* Ca₇Hf₁₂O₃₂Pb (Cm): r2SCAN meta-GGA shear modulus 52 GPa, modulus of elasticity 137 GPa